DFT results

Compound	Space group	Method	Remark	Result
CH3SnNO	Pnma, no. 62	r²SCANh+SOC	-	calculated band gap 5.9 eV
InLiLaCa	P-43m, no. 215	HSE	-	calculated band gap 0.0 eV
CoAuNa2O4	Pm, no. 6	r²SCAN	-	magnetic moment 0.0 μB/atom
ScCs2I5	P4/mmm, no. 123	r²SCAN	doubtful	electron effective mass 2.62 m_e